| formula | case | functional | remark | uncorrected oxygen removal energy at the stoichiometric interface with respect to O2 at 0 K [eV per O removed] |
|---|---|---|---|---|
| a shorted capacitor of polar (Pca21) Hf0.5Zr0.5O2 (001) between RuAl(110) electrodes | 8 cation planes thick, ordered alloy, CsCl-type RuAl strained to fit the film, abrupt single-domain model, polarization counted from cubic fluorite, with 1 O removed for each outermost cation at its top interface, polarized away from the top interface | r2SCAN+rVV10 | not checked against measurements; includes any change in the interface's reconstruction | 3.92 |